Simulation summary

| Crystal | Space group | Functional | Theoretical minimum direct band gap [eV] |
|---|---|---|---|
| NaPbSbTe<sub>3</sub> | Cc, #9 | DFT-HSE06 | 0.71 |